[DFT (r2SCAN)] Zr3Hf3CN3 (space group Cm, monoclinic), neutral point defect V_N (site 1 of 3), supercell size: 30 atoms, reference: pure elements: E_form = 3.9 eV
[DFT (PBEsol)] ordered PtS0.5Se0.5 (space group P-4m2, tetragonal), neutral point defect V_Pt, supercell size: 32 atoms, reference: pure elements: E_form = 1.6 eV
[MACE-MPA-0 (machine-learned potential)] AlInScN3 (space group P2/m, monoclinic), neutral point defect V_N (next to 1 Al, 3 In and 2 Sc), supercell size: 48 atoms, reference: pure elements: E_form = 1.5 eV
[MACE-MPA-0 (machine-learned potential)] Zn5CdS6 (space group Cm, monoclinic), neutral point defect V_Zn (site 4 of 5), supercell size: 24 atoms, reference: pure elements: E_form = 3.5 eV